Calculated properties

formula; symmetry; theory; main peak of electron energy loss by TDDFT [eV]
Mg(SCN)2; C2/m; time-dependent r2SCAN; 19.1
AlSiP₃; #62; time-dependent r2SCAN; 18.8
Zr₄C₃N; #166; time-dependent r2SCAN; 21.4
RuSb₃O₇; #5; time-dependent r2SCAN; 22.0
NbO(AsO₄); #129; time-dependent r2SCAN; 25.6
NiMnFeO₄; #74; time-dependent LDA; 23.7
Cu₂B₂SeS₃; #5; time-dependent r2SCAN; 21.9
holmium nickelate perovskite; #62; time-dependent r2SCAN; 37.5
YCu₂Sn₂; #129; time-dependent r2SCAN; 14.5
MnMo₂S₄; #12; time-dependent r2SCAN; 23.0
Zn5Se4S; R3m; time-dependent r2SCAN; 16.6
ScIr₂B₂; #139; time-dependent r2SCAN; 25.1
AlSiCN; #31; time-dependent r2SCAN; 22.2
ZnMnCr₄S₈; #216; time-dependent r2SCAN; 21.5
Cu₂MnS₃; #43; time-dependent r2SCAN; 20.4
Al₂MoO₆; #136; time-dependent r2SCAN; 26.4
rocksalt strontium oxide; -; time-dependent r2SCAN; 32.3
V₅InC₂; #71; time-dependent r2SCAN; 21.9
SrZnMoF7; P21/c; time-dependent r2SCAN; 30.0
MgZnSi₂P₄; #82; time-dependent r2SCAN; 17.3
Eu2Ni2SiC; Immm; time-dependent r2SCAN; 15.0
Cu₃FeS₄; #121; time-dependent r2SCAN; 20.6
Si₂BAs; #160; time-dependent r2SCAN; 18.3
Cu(BF₄)F; #15; time-dependent r2SCAN; 25.5
ErMn₂Si₂; #139; time-dependent r2SCAN; 18.8
CuMnTiS4; Imma; time-dependent r2SCAN; 21.4
Fe₅Al₃; #229; time-dependent r2SCAN; 20.1
GdRu2Al10; Cmcm; time-dependent r2SCAN; 16.9
Y₂FeC₂; #12; time-dependent r2SCAN; 17.0
wurtzite-derived Zn₃MoN₄; -; time-dependent r2SCAN; 20.4
RaVS₃; #36; time-dependent LDA; 22.2
vacancy-ordered double perovskite cesium hexachlorotungstate(IV); -; time-dependent r2SCAN; 23.2